Simulation summary

Crystal	Symmetry	Method	Volume [Å³/atom]
Au2AgZn	P4/mmm	PBEsol	16
Sn₂GePb₂	R3̄m, #166	r2SCAN	35